At the DFT (PBEsol) level, AlGaPAs [#160] shows a Hill-averaged shear modulus GH of 45.02 GPa, an aggregate Young's modulus Y (VRH) of 113.1 GPa, a C11 of 145.1 GPa, a C12 of 47.06 GPa and a C13 of 39.06 GPa.
According to DFT-LDA, NaBaAs [P-6m2] has a Hill-averaged shear modulus GH of 14.12 GPa, an aggregate Young's modulus Y (VRH) of 37.20 GPa, a C11 of 68.29 GPa, a C12 of 37.32 GPa, a C13 of 9.55 GPa and a C33 of 62.44 GPa.
At the PET-MAD-S 1.6 (machine-learned potential) level, ordered Zn0.6Hg0.4Te [#160] shows a Hill-averaged shear modulus GH of 18.54 GPa, an aggregate Young's modulus Y (VRH) of 48.68 GPa, a C11 of 69.76 GPa, a C12 of 29.24 GPa, a C13 of 27.32 GPa and a C33 of 84.00 GPa.
According to BLYP, Zn2Au2Ba3As4 [#164] has a Hill-averaged shear modulus GH of 25.28 GPa, an aggregate Young's modulus Y (VRH) of 64.23 GPa, a C11 of 85.63 GPa, a C12 of 35.18 GPa, a C13 of 25.52 GPa and a C33 of 77.83 GPa.
According to PET-MAD-S 1.6 (machine-learned potential), Li4NBr [#166] has a Hill-averaged shear modulus GH of 29.30 GPa, an aggregate Young's modulus Y (VRH) of 70.07 GPa, a C11 of 84.32 GPa, a C12 of 24.22 GPa, a C13 of 13.05 GPa and a C33 of 77.77 GPa.
At the PET-OMat-S (machine-learned potential) level, Ga5PdSc [#123] shows a Hill-averaged shear modulus GH of 32.78 GPa, an aggregate Young's modulus Y (VRH) of 86.50 GPa, a C11 of 135.2 GPa, a C12 of 34.96 GPa, a C13 of 60.03 GPa and a C33 of 142.6 GPa.
According to PET-MAD-S 1.6+D3(BJ) (machine-learned potential), HgAt2 [#137] has a Hill-averaged shear modulus GH of 3.49 GPa, an aggregate Young's modulus Y (VRH) of 9.79 GPa, a C11 of 23.18 GPa, a C12 of 11.40 GPa, a C13 of 15.32 GPa and a C33 of 19.93 GPa.
At the PET-OMAD-S (machine-learned potential) level, Cd3Zn3S2Te4 [Cm] shows a Hill-averaged shear modulus GH of 17.61 GPa, an aggregate Young's modulus Y (VRH) of 47.13 GPa, a polycrystalline Poisson's ratio ν (Hill average) of 0.339, a vL (polycrystal) of 3.617 km/s, a transverse elastic wave velocity in the polycrystal of 1.786 km/s and a Debye temperature from elastic constants of 197.1 K.
According to PET-MAD-S 1.6 (machine-learned potential), RaPdCl6 [R-3m] has a Hill-averaged shear modulus GH of 9.91 GPa, an aggregate Young's modulus Y (VRH) of 25.91 GPa, a C11 of 25.60 GPa, a C12 of 13.87 GPa, a C13 of 18.97 GPa and a C33 of 69.35 GPa.
At the DFT (PBEsol) level, Tl3K2CsI6 [#8] shows a Hill-averaged shear modulus GH of 5.33 GPa, an aggregate Young's modulus Y (VRH) of 14.16 GPa, a highest Γ-point phonon frequency of the simulation cell of 102.5 1/cm, an energy relative to the composition-weighted average of KTlI2 and CsTlI2 in their R3m forms of 3.018 meV atom⁻¹, a polycrystalline Poisson's ratio ν (Hill average) of 0.329 and a vL (polycrystal) of 2.048 km/s.
At the HSE06 hybrid DFT level, Cu2SiSe3 [#44] shows a Hill-averaged shear modulus GH of 29.57 GPa, an aggregate Young's modulus Y (VRH) of 77.15 GPa, a polycrystalline Poisson's ratio ν (Hill average) of 0.305, a vL (polycrystal) of 4.518 km/s, a transverse elastic wave velocity in the polycrystal of 2.394 km/s and a Debye temperature from elastic constants of 288.6 K.
At the PET-OMat-S (machine-learned potential) level, Mg4BeSSe4 [#160] shows a Hill-averaged shear modulus GH of 17.98 GPa, an aggregate Young's modulus Y (VRH) of 48.18 GPa, a C11 of 75.63 GPa, a C12 of 36.63 GPa, a C13 of 32.52 GPa and a C33 of 97.28 GPa.
According to DFT (PBEsol), Al2Ga2PSb3 [#156] has a Hill-averaged shear modulus GH of 31.93 GPa, an aggregate Young's modulus Y (VRH) of 80.97 GPa, a C11 of 104.3 GPa, a C12 of 39.59 GPa, a C13 of 28.12 GPa and a C33 of 122.8 GPa.
At the SevenNet-l3i5 (machine-learned potential) level, Ba2Al2O5 [C2/m] shows a Hill-averaged shear modulus GH of 56.33 GPa, an aggregate Young's modulus Y (VRH) of 142.3 GPa, a polycrystalline Poisson's ratio ν (Hill average) of 0.263, a vL (polycrystal) of 5.816 km/s, a transverse elastic wave velocity in the polycrystal of 3.298 km/s and a Debye temperature from elastic constants of 447.1 K.
According to PET-MAD-S 1.6 (machine-learned potential), Ti3Si5C8 [P3m1] has a Hill-averaged shear modulus GH of 107.7 GPa, an aggregate Young's modulus Y (VRH) of 270.8 GPa, a C11 of 367.0 GPa, a C12 of 90.77 GPa, a C13 of 95.77 GPa and a C33 of 373.3 GPa.
At the MACE-MPA-0 (machine-learned potential) level, Zn2PtY3 [#123] shows a Hill-averaged shear modulus GH of 32.44 GPa, an aggregate Young's modulus Y (VRH) of 83.88 GPa, a C11 of 108.9 GPa, a C12 of 54.13 GPa, a C13 of 49.94 GPa and a C33 of 87.11 GPa.